Computed values

Compound; Symmetry; System; Functional; Remark; Result
trigonal rubidium cadmium indium chloride (RbCdInCl6); P312; (11-20) slab, 10.0 Å film; PET-OMAD-S+D3(BJ) (machine-learned potential); -; γ_surf 0.3 J/m2
ZrTi6N7; I4/mmm; C substituting for N (site 1 of 4), 14.3% C; DFT (LDA); -; electronic density of states near the Fermi level (within about 0.4 eV) 0.387 states/eV per atom
HfCo2Ga5; I4/mmm; (100) surface, 5.9 Å film; DFT (r2SCAN); -; magnetic moment 0.3 μB/atom
rhombohedral intermetallic Cu4Al3; R3m; (11-20) slab, 5.4 Å film; HISS; doubtful: it includes the strain energy of another functional's geometry; γ_surf 1.2 J/m2
cubic cesium sodium titanium fluoride (Cs2NaTiF6); Fm-3m; V_Cs (q = 0), 30-atom cell; DFT-PBEsol; -; "mean radial displacement of the defect's first coordination shell (positive outward) 0.047 Å; displacement d_max of the most displaced host atom 0.160 Å"
triclinic ordered Mg2In2.5Ga0.5; P-1; In_Mg (q = 0) (next to 1 Ga, 8 In and 3 Mg), 30-atom cell; r²SCAN+D3(BJ); -; electronic density of states near the Fermi level (within about 0.4 eV) 0.367 states/eV per atom
orthorhombic intermetallic Ca2Pb; Pnma; (1 0 0) slab, 7.4 Å film; hybrid DFT (HSE06); doubtful: it includes the strain energy of another functional's geometry; γ_surf 0.6 J/m2
tetragonal LaRh2B2N; I4/mmm; V_Rh (q = 0), 30-atom cell, from the pure elements; SG4; doubtful: it includes the strain energy of another functional's geometry; formation enthalpy 3.2 eV
cubic manganese rhodium boride (Mn2Rh6B); Fm-3m; (1 1 1) slab, 8.9 Å film; DFT (r2SCAN); -; "mean nearest-neighbour distance 2.183 Å; slab thickness between the outermost nuclei 6.773 Å; separation of the closest pair of atoms 2.006 Å"
orthorhombic TaAsTe; Immm; (1 0 0) slab, 5.4 Å film; hybrid DFT (HSE06); -; work function φ 4.6 eV
cubic intermetallic Mg2NiCu; Fm-3m; -; DFT (r2SCAN); -; a-axis lattice constant 6.128 Å
rhombohedral sodium barium niobium oxide (NaBa3NbO6); R-3c; Ba_i (q = 0), 44-atom cell, from the pure elements; SevenNet-0+D3(BJ) (machine-learned potential); -; formation enthalpy 2.1 eV